- hydroxylated (001) surface of monoclinic HfO<sub>2</sub> with 7.6 bridging OH groups per nm², surface O atom (bonded to 2 Hf; accepting an H bond from N; 0.6 Å below the adsorbate-free surface's top heavy atom) beside reacted Zr(NMe2)4 (turned into C8H26N4Zr (with H2 from the slab, on O)), coverage 0.95 per nm²: r2SCAN+rVV10 (remark: other products may be lower) shortest bond length O-Hf 1.99 Å, longest bond length O-Hf 2.06 Å, hydrogen-bond length from H to its acceptor (accepted from N) 1.82 Å